Calculated properties

| crystal | space group | system | theory | remark | result |
|---|---|---|---|---|---|
| monoclinic ZrO2 | P21/c | interstitial O next to interstitial O, charge +2, atom: Zr with 8 O at 2.08 to 2.35 Å, 2.2 Å from the defect | r2SCAN ΔSCF | such values missed their lab check, which had only other elements | binding-energy shift of the Zr 3d photoemission peak from its position in the defect-free material 0.61 eV; initial-state contribution to the Zr 3d core-level shift relative to the perfect crystal 0.65 eV; final-state contribution to the Zr 3d core-level shift relative to the perfect crystal -0.04 eV |
| ZrHfO₄ | No. 7 | nearest-neighbor C_O–Si_Hf pair, polar orthorhombic phase, Hf and Zr in alternate (001) planes, charge -2, on the O site with 2 Hf at 2.13 to 2.25 Å and 2 Zr at 2.13 to 2.26 Å, atom: Zr with 6 O at 2.11 to 2.40 Å and 1 C at 2.17 Å, 2.2 Å from the defect | HSE06 ΔSCF on r2SCAN geometries | such values missed their lab check, which had only other elements | binding-energy shift of the Zr 3d photoemission peak from its position in the defect-free material -1.42 eV |